Simulation summary

a-InZnO (In:Zn = 2:1), O atom (of a hydroxyl; neighbours Zn at 2.10 Å (which has 4 O), In at 2.15 Å (5 O), In at 2.23 Å (5 O); H at 1.016 and 2.27 Å; 1.02 Å from the defect) at two interstitial H from a split H2 (charge 0; as one H on metal and a hydroxyl; the metals nearest to either H are Zn at 1.8 Å, In at 2.0 Å, Zn at 2.5 Å, In at 2.6 Å and In at 2.6 Å) / LAK on r2SCAN geometries (remark: such values missed their lab check; a learned potential made the glass; the sign means little, as η is near 1) / quadrupole coupling C_Q of ¹⁷O: -2.83 MHz / field-gradient asymmetry η: 0.71
a-InGaO (In:Ga = 3:1), O atom (bonded to 2 In and 1 Ga at 1.83 to 2.15 Å), defect-free, quenched sample 8 / HSE06 on r2SCAN geometries (remark: such values missed their lab check; a learned potential made the glass) / quadrupole coupling C_Q of ¹⁷O: 6.23 MHz